Computed values

amorphous 1:1:4 indium-gallium-zinc oxide, O atom (bonded to 2 In, 1 Ga and 1 Zn; 2.98 Å from the defect) at an O vacancy holding one H (charge +1; as H on metal; the missing O was bonded to 1 In and 3 Zn; nearest metals Zn at 1.9 Å, Zn at 1.9 Å, Zn at 1.9 Å, In at 2.4 Å and Zn at 3.4 Å) by HSE06 on r²SCAN geometries (remark: such values missed their lab check; a learned potential made the glass) => ¹⁷O quadrupole coupling constant (C_Q) 2.25 MHz
amorphous phase of Ta2O5, reaction Ta-O + HF → Ta-F + H-O of one molecule with one Ta-O bond, activated complex for one scissile bond (2.06 Å, chosen for a low TS), attacked Ta center bound to 5 O, leaving-group O to 2 Ta at 139° to the scissile bond by r²SCAN+rVV10 (remark: a learned potential made the glass; the attacked bond doesn't fully break) => magnitude of the imaginary frequency with all other glass atoms fixed 335 1/cm, distance between the attacked Ta and the leaving O 2.11 Å, Ta–F distance (attacked atom to the molecule's F) 3.01 Å, separation between the incoming molecule's F and the transferred H 0.96 Å, separation between the departing oxygen and the hydrogen being transferred 2.04 Å
SiMeCl3 adsorbed on bare NiSi(010), in the setting Pnma, whose b is the shortest axis, coverage 0.89 per nm², reacted: split into SiCH3Cl2 (on Ni and Si) and Cl (on Si), 1 Si-Cl bond opened by vdW-DF2 (remark: not checked against measurements; the thin slab distorts; the surface is metastable, as it has a lower form; other products may be lower) => energy change on reactive adsorption of the gas-phase molecule (negative if exothermic) -1.16 eV
OH-terminated amorphous Al2O3 (7.2 OH nm⁻²), acetone adsorbed, surface cell area 1.11 nm², p = 10 Pa by transition-state theory on r²SCAN+rVV10 (remark: not checked against measurements; includes a surface proton's move; one patch of a glass that a learned potential made; the slab has a lower form) => log10 of the equilibrium fractional coverage by the intact molecule at 250 °C, ignoring reactions -3.3
extra hydrogen atom in an interstitial position near the Al2O3/SiC(0001) boundary (4H polytype), 5.2 Å into the 4H-SiC from interface 1, the Si face, (0001), of 4H-SiC against Al2O3, bonded to 1 C + 1 Si at charge +1, bonded to 4 Si at charge -1 by hybrid DFT (HSE06) (remark: one site in one model) => integrated spin density in charge state -1 0.00 μ_B, nearest-neighbor distance of the H atom, to Si, charge state -1 1.787 Å, IAO atomic charge of H for the defect in charge state -1 -0.31 e
polar orthorhombic (Pca21) Hf0.5Zr0.5O2 with Gd on 12.5% of the cation sites, Ti on 6.25% of the cation sites and compensating vacancies on 3.12% of the O sites, stress-free, one quasi-random Hf13Zr13Gd4Ti2O62 cell, single domain, axis 1 the long one and 3 along the polarization as counted from fluorite by hybrid DFT (HSE06) (remark: not checked against measurements; the polar phase is strongly distorted) => piezoelectric coefficient d33 -0.8 pm/V, piezoelectric coefficient d31 -2.0 pm/V, piezoelectric coefficient d32 -0.5 pm/V, piezoelectric coefficient d15 0.4 pm/V, piezoelectric coefficient d24 8.8 pm/V, effective piezoelectric coefficient d33,f of a clamped film along c -1.52 pm/V
amorphous 1:4:1 indium-gallium-zinc oxide, O atom (bonded to 1 In, 1 Ga and 1 Zn; to 1 In, 1 Ga and 2 Zn without the defect; 3.25 Å from the defect) at interstitial H (charge -1; as a hydroxyl; nearest metals Ga at 2.4 Å, Zn at 2.6 Å, In at 2.8 Å, In at 2.9 Å and Ga at 3.2 Å) by HSE06 on r²SCAN geometries (remark: such values missed their lab check; a learned potential made the glass; metals trap two of the electrons, and in HSE06 such forms are almost never as stable as charge +1) => ¹⁷O quadrupole coupling constant (C_Q) 5.08 MHz
the gas-phase reaction Sb(OEt)3 + NH3 → Sb(NH2)(OEt)2 + EtOH by CCSD(T)//PBE0-D3(BJ) (remark: not checked against measurements) => enthalpy change of the reaction at 298 K 35.6 kJ/mol
an isolated pair of neutral S and Cu atoms, lowest electronic state found, head-on collision, by centre-of-mass energy by scalar-relativistic MP2 (remark: not checked against measurements) => minimum approach distance at an energy of 1000 eV 0.4808 Å
quartz (SiO2) [P3_221], C-Ga pair (C_O–Ga_Si), charge -1, spin 1, about C1 symmetry, nucleus: Si with 3 O at 1.62 to 1.63 Å and 1 C at 1.77 Å, 1.77 Å from the atom with the most spin by DD-PBE0 on HSE06 geometries (remark: the isotropic part lacks core polarization) => Si-29 contact hyperfine constant 24.8 MHz, axial component b of the ²⁹Si hyperfine tensor (A∥ = a + 2b) 2.20 MHz
Si(100)-(2×1) with each dimer carrying OH on one atom and H on the other, OH always on the same side of the row, reaction O-H* + GaMe3 → O-GaMe2* + CH4 (first ligand exchange), periodic surface cell, 1.18 nm² by r²SCAN+rVV10 => r(Ga-O), bond formed, in the product geometry 1.86 Å
post-reaction complex of the silylation SiH3N(CH3)2 + SiHCl3 → SiH3SiCl3 + HN(CH3)2 in the gas phase, spin singlet by r²SCAN-D4//ωB97X-D3(BJ) (remark: not checked against measurements) => enthalpy relative to the separated reactants at 298 K 13.5 kJ/mol